Simulation summary

r2SCAN + Boltzmann transport with a constant mean free path predicts that Hf2Pd2In (P4/mbm) (r2SCAN structure) (remark: not checked against measurements) has a transverse orbital magnetoresistance Δρ/ρ at Bλ = 100 T nm (averaged over three axes) of 1.6 %, a transverse orbital magnetoresistance Δρ/ρ at Bλ = 1000 T nm (averaged over three axes) of 43 %, an orbital LMR at B × MFP = 100 T nm (mean of three axes) of 1.5 % and an orbital LMR at B × MFP = 1000 T nm (mean of three axes) of 30 %.

LAK + Boltzmann transport with a constant mean free path predicts that K (Fm-3m) (r2SCAN structure) (remark: not checked against measurements) has a transverse orbital magnetoresistance Δρ/ρ at Bλ = 100 T nm (averaged over three axes) of 0.00 %, a transverse orbital magnetoresistance Δρ/ρ at Bλ = 1000 T nm (averaged over three axes) of 0.001 %, an orbital LMR at B × MFP = 100 T nm (mean of three axes) of 0.00 % and an orbital LMR at B × MFP = 1000 T nm (mean of three axes) of 0.00 %.

HSE06 + Boltzmann transport with a constant mean free path gives LuCuSn (P6_3/mmc) (r2SCAN structure) (remark: not checked against measurements) a transverse orbital magnetoresistance Δρ/ρ at Bλ = 100 T nm (averaged over three axes) of 1.2 %, a transverse orbital magnetoresistance Δρ/ρ at Bλ = 1000 T nm (averaged over three axes) of 45 %, an orbital LMR at B × MFP = 100 T nm (mean of three axes) of 0.32 % and an orbital LMR at B × MFP = 1000 T nm (mean of three axes) of 7.1 %.

PBEsol + Boltzmann transport with a constant mean free path gives Zr2Al4C5 (R-3m) (r2SCAN structure) (remark: not checked against measurements) a transverse orbital magnetoresistance Δρ/ρ at Bλ = 100 T nm (averaged over three axes) of 2.1 %, a transverse orbital magnetoresistance Δρ/ρ at Bλ = 1000 T nm (averaged over three axes) of 62 %, an orbital LMR at B × MFP = 100 T nm (mean of three axes) of 0.72 % and an orbital LMR at B × MFP = 1000 T nm (mean of three axes) of 15 %.

r2SCAN + Boltzmann transport with a constant mean free path predicts that BaAg (Pnma) (r2SCAN structure, axes b < c < a) (remark: not checked against measurements) has a transverse orbital magnetoresistance Δρ/ρ at Bλ = 100 T nm (averaged over three axes) of 2.8 %, a transverse orbital magnetoresistance Δρ/ρ at Bλ = 1000 T nm (averaged over three axes) of 84 %, an orbital LMR at B × MFP = 100 T nm (mean of three axes) of 1.7 % and an orbital LMR at B × MFP = 1000 T nm (mean of three axes) of 33 %.

r2SCAN + SOC + Boltzmann transport with a constant mean free path gives B2 ScAg (Pm-3m) (r2SCAN structure) (remark: not checked against measurements) a transverse orbital magnetoresistance Δρ/ρ at Bλ = 100 T nm (averaged over three axes) of 0.86 %, a transverse orbital magnetoresistance Δρ/ρ at Bλ = 1000 T nm (averaged over three axes) of 20 %, an orbital LMR at B × MFP = 100 T nm (mean of three axes) of 0.24 % and an orbital LMR at B × MFP = 1000 T nm (mean of three axes) of 5.4 %.

r2SCAN + Boltzmann transport with a constant mean free path predicts that boron carbide (B13C2) (r2SCAN structure) (remark: not checked against measurements) has a transverse orbital magnetoresistance Δρ/ρ at Bλ = 100 T nm (averaged over three axes) of 0.75 %, a transverse orbital magnetoresistance Δρ/ρ at Bλ = 1000 T nm (averaged over three axes) of 28 %, an orbital LMR at B × MFP = 100 T nm (mean of three axes) of 0.45 % and an orbital LMR at B × MFP = 1000 T nm (mean of three axes) of 17 %.

r2SCAN + Boltzmann transport with a constant mean free path gives Hf2Ni (I4/mcm) (r2SCAN structure) (remark: not checked against measurements) a transverse orbital magnetoresistance Δρ/ρ at Bλ = 100 T nm (averaged over three axes) of 4.4 %, a transverse orbital magnetoresistance Δρ/ρ at Bλ = 1000 T nm (averaged over three axes) of 120 %, an orbital LMR at B × MFP = 100 T nm (mean of three axes) of 2.3 % and an orbital LMR at B × MFP = 1000 T nm (mean of three axes) of 40 %.

HSE06 + Boltzmann transport with a constant mean free path gives rammelsbergite (NiAs2) (Pnnm) (r2SCAN structure, axes c < a < b) (remark: not checked against measurements) a transverse orbital magnetoresistance Δρ/ρ at Bλ = 100 T nm (averaged over three axes) of 0.93 %, a transverse orbital magnetoresistance Δρ/ρ at Bλ = 1000 T nm (averaged over three axes) of 33 %, an orbital LMR at B × MFP = 100 T nm (mean of three axes) of 0.42 % and an orbital LMR at B × MFP = 1000 T nm (mean of three axes) of 12 %.

PBEsol + Boltzmann transport with a constant mean free path predicts that Pd3Pb2Te2 (Pmmn) (r2SCAN structure, axes a < c < b) (remark: not checked against measurements) has a transverse orbital magnetoresistance Δρ/ρ at Bλ = 100 T nm (averaged over three axes) of 1.9 %, a transverse orbital magnetoresistance Δρ/ρ at Bλ = 1000 T nm (averaged over three axes) of 57 %, an orbital LMR at B × MFP = 100 T nm (mean of three axes) of 0.89 % and an orbital LMR at B × MFP = 1000 T nm (mean of three axes) of 15 %.

HSE06 + Boltzmann transport with a constant mean free path predicts that HfCuSi2 (P4/nmm) (r2SCAN structure) (remark: not checked against measurements) has a transverse orbital magnetoresistance Δρ/ρ at Bλ = 100 T nm (averaged over three axes) of 2.1 %, a transverse orbital magnetoresistance Δρ/ρ at Bλ = 1000 T nm (averaged over three axes) of 51 %, an orbital LMR at B × MFP = 100 T nm (mean of three axes) of 1.2 % and an orbital LMR at B × MFP = 1000 T nm (mean of three axes) of 19 %.

HSE06 + Boltzmann transport with a constant mean free path gives KCu4Se3 (P4/mmm) (r2SCAN structure) (remark: not checked against measurements) a transverse orbital magnetoresistance Δρ/ρ at Bλ = 100 T nm (averaged over three axes) of 0.81 %, a transverse orbital magnetoresistance Δρ/ρ at Bλ = 1000 T nm (averaged over three axes) of 36 %, an orbital LMR at B × MFP = 100 T nm (mean of three axes) of 0.25 % and an orbital LMR at B × MFP = 1000 T nm (mean of three axes) of 3.3 %.

r2SCAN + SOC + Boltzmann transport with a constant mean free path gives tetragonal Mo5Si3 (r2SCAN structure) (remark: not checked against measurements) a transverse orbital magnetoresistance Δρ/ρ at Bλ = 100 T nm (averaged over three axes) of 2.0 %, a transverse orbital magnetoresistance Δρ/ρ at Bλ = 1000 T nm (averaged over three axes) of 54 %, an orbital LMR at B × MFP = 100 T nm (mean of three axes) of 0.92 % and an orbital LMR at B × MFP = 1000 T nm (mean of three axes) of 15 %.

r2SCAN + SOC + Boltzmann transport with a constant mean free path predicts that LuNiSn4 (Cmmm) (r2SCAN structure, axes a < c < b) (remark: not checked against measurements) has a transverse orbital magnetoresistance Δρ/ρ at Bλ = 100 T nm (averaged over three axes) of 5.4 %, a transverse orbital magnetoresistance Δρ/ρ at Bλ = 1000 T nm (averaged over three axes) of 110 %, an orbital LMR at B × MFP = 100 T nm (mean of three axes) of 2.2 % and an orbital LMR at B × MFP = 1000 T nm (mean of three axes) of 26 %.

HSE06 + Boltzmann transport with a constant mean free path predicts that PdTeI (P4_2/mmc) (r2SCAN structure) (remark: not checked against measurements; without dispersion, so weakly bound layers or chains may lie too far apart) has a transverse orbital magnetoresistance Δρ/ρ at Bλ = 100 T nm (averaged over three axes) of 1.2 %, a transverse orbital magnetoresistance Δρ/ρ at Bλ = 1000 T nm (averaged over three axes) of 47 %, an orbital LMR at B × MFP = 100 T nm (mean of three axes) of 0.79 % and an orbital LMR at B × MFP = 1000 T nm (mean of three axes) of 12 %.

HSE06 + Boltzmann transport with a constant mean free path gives B2 AuZn (Pm-3m) (r2SCAN structure) (remark: not checked against measurements; the lattice has imaginary phonons at 295 K in one or more functionals) a transverse orbital magnetoresistance Δρ/ρ at Bλ = 100 T nm (averaged over three axes) of 0.39 %, a transverse orbital magnetoresistance Δρ/ρ at Bλ = 1000 T nm (averaged over three axes) of 15 %, an orbital LMR at B × MFP = 100 T nm (mean of three axes) of 0.14 % and an orbital LMR at B × MFP = 1000 T nm (mean of three axes) of 5.9 %.

LAK + Boltzmann transport with a constant mean free path gives Ti3Rh5 (Pbam) (r2SCAN structure, axes c < a < b) (remark: not checked against measurements) a transverse orbital magnetoresistance Δρ/ρ at Bλ = 100 T nm (averaged over three axes) of 2.1 %, a transverse orbital magnetoresistance Δρ/ρ at Bλ = 1000 T nm (averaged over three axes) of 43 %, an orbital LMR at B × MFP = 100 T nm (mean of three axes) of 0.88 % and an orbital LMR at B × MFP = 1000 T nm (mean of three axes) of 16 %.

LAK + Boltzmann transport with a constant mean free path gives Sr3In4Pb (Cmcm) (r2SCAN structure, axes a < b < c) (remark: not checked against measurements) a transverse orbital magnetoresistance Δρ/ρ at Bλ = 100 T nm (averaged over three axes) of 3.8 %, a transverse orbital magnetoresistance Δρ/ρ at Bλ = 1000 T nm (averaged over three axes) of 110 %, an orbital LMR at B × MFP = 100 T nm (mean of three axes) of 1.1 % and an orbital LMR at B × MFP = 1000 T nm (mean of three axes) of 12 %.

r2SCAN + SOC + Boltzmann transport with a constant mean free path gives WCoP (Pnma) (r2SCAN structure, axes b < a < c) (remark: not checked against measurements) a transverse orbital magnetoresistance Δρ/ρ at Bλ = 100 T nm (averaged over three axes) of 1.7 %, a transverse orbital magnetoresistance Δρ/ρ at Bλ = 1000 T nm (averaged over three axes) of 49 %, an orbital LMR at B × MFP = 100 T nm (mean of three axes) of 0.50 % and an orbital LMR at B × MFP = 1000 T nm (mean of three axes) of 10 %.

r2SCAN + Boltzmann transport with a constant mean free path gives Cu2Al3 (P-3m1) (r2SCAN structure) (remark: not checked against measurements) a transverse orbital magnetoresistance Δρ/ρ at Bλ = 100 T nm (averaged over three axes) of 0.92 %, a transverse orbital magnetoresistance Δρ/ρ at Bλ = 1000 T nm (averaged over three axes) of 27 %, an orbital LMR at B × MFP = 100 T nm (mean of three axes) of 0.49 % and an orbital LMR at B × MFP = 1000 T nm (mean of three axes) of 16 %.

HSE06 + Boltzmann transport with a constant mean free path gives stage-1 KC8 (r2SCAN structure, axes a < b < c) (remark: not checked against measurements) a transverse orbital magnetoresistance Δρ/ρ at Bλ = 100 T nm (averaged over three axes) of 2.1 %, a transverse orbital magnetoresistance Δρ/ρ at Bλ = 1000 T nm (averaged over three axes) of 60 %, an orbital LMR at B × MFP = 100 T nm (mean of three axes) of 0.93 % and an orbital LMR at B × MFP = 1000 T nm (mean of three axes) of 19 %.

r2SCAN + Boltzmann transport with a constant mean free path predicts that Lu3Ir (Pnma) (r2SCAN structure, axes c < a < b) (remark: not checked against measurements) has a transverse orbital magnetoresistance Δρ/ρ at Bλ = 100 T nm (averaged over three axes) of 4.5 %, a transverse orbital magnetoresistance Δρ/ρ at Bλ = 1000 T nm (averaged over three axes) of 92 %, an orbital LMR at B × MFP = 100 T nm (mean of three axes) of 1.9 % and an orbital LMR at B × MFP = 1000 T nm (mean of three axes) of 31 %.

PBEsol + Boltzmann transport with a constant mean free path predicts that CaNi4B (P6/mmm) (r2SCAN structure) (remark: not checked against measurements) has a transverse orbital magnetoresistance Δρ/ρ at Bλ = 100 T nm (averaged over three axes) of 1.5 %, a transverse orbital magnetoresistance Δρ/ρ at Bλ = 1000 T nm (averaged over three axes) of 44 %, an orbital LMR at B × MFP = 100 T nm (mean of three axes) of 0.42 % and an orbital LMR at B × MFP = 1000 T nm (mean of three axes) of 8.6 %.

HSE06 + Boltzmann transport with a constant mean free path predicts that beta-SrSi2 (r2SCAN structure) (remark: not checked against measurements) has a transverse orbital magnetoresistance Δρ/ρ at Bλ = 100 T nm (averaged over three axes) of 2.4 %, a transverse orbital magnetoresistance Δρ/ρ at Bλ = 1000 T nm (averaged over three axes) of 50 %, an orbital LMR at B × MFP = 100 T nm (mean of three axes) of 1.3 % and an orbital LMR at B × MFP = 1000 T nm (mean of three axes) of 22 %.